Computed values

Sn2CaBa3Sb4 (space group C2)
functional: LDA
remark: doubtful: it includes the strain energy of another functional's geometry
energy of mixing from Ba2SnSb2 and Ca2SnSb2 in the Immm structure: 23.14 meV/atom